DFT results

Formula  Symmetry  Case  Theory  Result
CrNi  P4/mmm  -  SCAN  DOS near E_F (about ±0.4 eV) 0.729 states/eV per atom; spin polarization near E_F 9.65 %; maximum local spin moment 1.748 μ_B
Nb3Mo13  Amm2  at 10 GPa  HISS  DOS near E_F (about ±0.4 eV) 0.398 states/eV per atom